Simulation summary

Formula & Symmetry & Theory & Mean atomic volume [Å3/atom] \\
\hline
Ba4MgN6Si2 & No. 70 & r2SCAN & 17.6 \\